- SiO$_2$ on (110)-oriented Si, interstitial H (charge -1; 0.1 Å into the Si from the interface; nearest its centre are H at 0.0 Å, Si at 1.5 Å and O at 2.3 Å) in a stack: PBEsol on HSE06 geometries (remark: atoms' shifts narrowly missed their lab check; one small model of the interface) initial-state Si 2p binding-energy shift caused by the defect (mean over 2 atoms 3.8 Å from the defect's centre) -0.24 eV, initial-state Si 2p binding-energy shift caused by the defect (one atom 3.9 Å from the defect's centre, the lower in value of 2 sorts there) -0.40 eV, initial-state Si 2p binding-energy shift caused by the defect (one atom 3.9 Å from the defect's centre, the higher in value of 2 sorts there) -0.31 eV